DFT results

Within transition-state theory on HSE06-D3(BJ)//r²SCAN+rVV10, the reaction HCOOH → O2CH* + H* (by O-H scission, opening one of the surface's Si-O bonds) on methylated amorphous SiO2 (a model of SiOCH), with 2.8 Si-CH3 and 1.4 OH per nm² (1.45 nm² cell, gas at 10 Pa) (remark: r2SCAN+rVV10 missed its lab check on sticking probabilities; one patch of a glass that a learned potential made; the product can fall back, so it assumes a further step that takes 1 s; the slab may have a lower form; with estimated vibrations) is found to have a log10 of the net rate per site in s⁻¹, ignoring competing reactions (150 °C) of -17.8, a log10 of the net rate per site in s⁻¹, ignoring competing reactions (250 °C) of -17.1, a log10 of the net rate per site in s⁻¹, ignoring competing reactions (350 °C) of -16.7 and a log10 of the net rate per site in s⁻¹, ignoring competing reactions (450 °C) of -16.4.